r²SCAN molecular dynamics predicts that the recoil ejection of MgF3 from the surface of fluorinated MgO(111), with 13.1 bridging F per nm² (kick along the outward normal to the group MgF3 as a whole with ligands that it shared with its neighbours, which has 3 Mg-O and 6 F-Mg bonds to the surface and whose Mg lies 0.96 Å below the highest atom, 0.91 nm² cell at 0 K, one trajectory after a recoil of 19.11 eV) has a force pulling the MgF3 back (at 74.6 fs) of 1.70 eV/Å.